formula; space group; system; functional; remark; result
baddeleyite (zirconium dioxide); -; complex formed by substitutional N on the O site and substitutional Sc on the Zr site; DFT (r2SCAN); "N_O–Sc_Zr(+4) may not be converged; the host may rearrange around N_O–Sc_Zr(+3)"; transition level ε(4+/3+) measured from the VBM 0.21 eV
Al1 O6 Te1 Y1; P-31c; Al antisite on the Te site; r2SCAN with HSE06 band edges; further charges may be stable; "ZPL energy for electron capture by the -2 charge state 2.71 eV; reorganisation energy λ for electron capture by a centre of charge -2 1.43 eV; mean energy of the phonons coupled to electron capture by a center of charge -2 58 meV; lower limit of the Huang-Rhys parameter for electron capture at q = -2 24.6; classical CC-diagram barrier to nonradiative electron trapping by a defect of charge -2 0.29 eV; Eem (radiative e⁻ capture, initial charge -2) 1.28 eV"
c-silicon; -; complex formed by a substitutional Sb impurity and Cl at an interstitial site; hybrid DFT (HSE06); -; "E_bind for Fermi level at the conduction band minimum (> 0 is attractive) 0.49 eV; E_bind for neutral defects (> 0 is attractive) 0.49 eV"
columbite-type stannic oxide; -; substitutional Al on the Sn site; hybrid DFT (HSE06); further charges may be stable; "transition level ε(0/-) measured from the VBM 1.20 eV; transition level ε(0/-) measured down from the CBM 1.93 eV"